formula & space group & system & functional & computed energy band gap [eV] \\
\hline
cubic RhMo3 & Pm-3n & - & HSE12s & 0.00 \\
Rb2KRhF6 & Fm-3m & (110) surface, 6.3 Å film & HISS & 5.53 \\